DFT results

Within DFT-r2SCAN, Nb$_3$ZrN$_4$ (#221) is found to have a net spin moment of 0.0 Bohr magnetons per atom.

Within HSE06+D3, CuAgS (#62) is found to have a net spin moment of 0.0 Bohr magnetons per atom.